According to PBEsol (partly with r2SCAN force constants) + T-matrix and Boltzmann transport, a Ti interstitial in 3C-SiC [F-43m, #216] (charge +4, no free-carrier scattering, 1e20 defects/cm³) (remark: the same calculation in r2SCAN missed its lab check on dopants that give free carriers; the defect's scattering is probably a little low; may not be converged in the phonon mesh; from a small supercell, whose images affect the defect strongly) has a phonon thermal conductivity at 300 K including only the defect's force-constant perturbation and not its mass of 254 W m⁻¹ K⁻¹.